According to DFT (PBEsol), ordered Mg0.125Hg0.5Zn0.375Se (#156) has a formation energy of -0.47 eV/atom.

At the SevenNet-l3i5 (machine-learned potential) level, CaZn3O4 (#8) (P1 ordering, 46% unlike pairs) shows a formation energy of -1.76 eV/atom.

According to LAK, ScRhPtSn (#119) (remark: doubtful: it includes the strain energy of another functional's geometry) has a formation energy of -0.87 eV/atom.

According to PET-OMat-S (machine-learned potential), ordered Mg0.375Hg0.625S0.875Se0.125 (#156) has a formation energy of -0.61 eV/atom.

According to AM05, Mn2HgC (#166) (remark: doubtful: it includes the strain energy of another functional's geometry) has a formation energy of -0.12 eV/atom.

According to r2SCAN+D3(BJ), ordered HfVS0.5Se3.5 (#156) has a formation energy of -1.06 eV/atom.

At the SOGGA level, Pd2AuAl (P4/mmm) shows a formation energy of -0.62 eV/atom.

At the r2SCAN meta-GGA level, NiAs-type magnesium sulfide shows a formation energy of -1.65 eV/atom. As measured, MgS (Fm-3m) has a formation enthalpy of -79.4 kcal/mol (298 K).